Formula	Space group	Theory	Volumetric mass density [g/cm³]	Formation energy with respect to competing phases [meV per atom]	E_coh per atom [eV per atom]
I-copper(I) tetrathiomolybdate	I-42m, #121	r²SCAN+rVV10	4.02	64	4.32